Calculated properties

According to r²SCAN, Sr3CuNb2O9 (C2/m) has an electron effective mass along a direction 26° from [101] of 1.9 m₀, a conduction-band effective mass along b of 2.2 m₀ and an electron effective mass along a direction 6° from [10−1] of 27 m₀.
At the r²SCAN level, rhombohedral AlCmO3 (R-3c) shows a conduction-band effective mass parallel to the ab plane of 18 m₀ and an effective mass of electrons along the crystallographic c axis of 10 m₀.
At the r²SCAN+rVV10 level, orthorhombic GdSeAt (Pmmn) shows a conduction-band effective mass along b of 3.6 m₀, an electron effective mass along [100] of 4.0 m₀ and an effective mass of electrons along the crystallographic c axis of 25 m₀.
At the r²SCAN+rVV10 level, tetragonal CeYO2I2 (P4mm) shows a conduction-band effective mass parallel to the ab plane of 1.8 m₀.
According to r²SCAN+rVV10, Ba2OS (R-3m) has a conduction-band effective mass parallel to the ab plane of 0.47 m₀ and an effective mass of electrons along the crystallographic c axis of 0.51 m₀.
According to r²SCAN+rVV10, monoclinic Cs6AgBr5 (C2/m) has a conduction-band effective mass along b of 1.4 m₀, an electron effective mass along a direction 7° from [101] of 1.4 m₀ and an electron effective mass along a direction 7° from [10−1] of 1.8 m₀.
According to r²SCAN+rVV10, monoclinic Th2NBr3 (C2/m) has an effective electron mass at 23° to the ab-plane normal of 1.7 m₀, a conduction-band effective mass along b of 3.3 m₀ and a me* along [10−1] of 10 m₀.
At the r²SCAN level, tetragonal Rb7Au3O2 (I4/mmm) shows a conduction-band effective mass parallel to the ab plane of 0.38 m₀ and an effective mass of electrons along the crystallographic c axis of 17 m₀.
According to r²SCAN+rVV10, monoclinic C10H12CdN2O8S2 (P21/c) has a me* at 9° from c of 7.8 m₀, an effective electron mass at 9° to the a* axis of 19 m₀ and a conduction-band effective mass along b of 19 m₀.
According to r²SCAN, tetragonal AgCuHgSiS4 (I-4) has a conduction-band effective mass parallel to the ab plane of 0.17 m₀ and an effective mass of electrons along the crystallographic c axis of 0.27 m₀.
According to r²SCAN+rVV10, K2AcBiTe4 (P2/m) has a conduction-band effective mass along b of 0.15 m₀, an effective electron mass at 4° to the a* axis of 0.51 m₀ and a me* at 4° from c of 0.67 m₀.
At the r²SCAN level, orthorhombic Sc3BO6 (Cmc21) shows an electron effective mass along [100] of 1.5 m₀, an effective mass of electrons along the crystallographic c axis of 4.1 m₀ and a conduction-band effective mass along b of 5.3 m₀.
At the r²SCAN+rVV10 level, monoclinic C12H10CuN6S2 (C2/c) shows an electron effective mass along [100] of 30 m₀.
At the r²SCAN+rVV10 level, monoclinic NaUCl4 (C2/m) shows an electron effective mass along [100] of 0.90 m₀ and a conduction-band effective mass along b of 1.2 m₀.
According to r²SCAN+rVV10, orthorhombic PaO2I (Cmcm) has an effective mass of electrons along the crystallographic c axis of 8.7 m₀ and an electron effective mass along [100] of 13 m₀.
According to r²SCAN+U, monoclinic BaMgNiF7 (P21/c) has an electron effective mass along a direction 3° from [101] of 5.7 m₀, a conduction-band effective mass along b of 10 m₀ and an electron m* at 26° relative to the a axis of 34 m₀.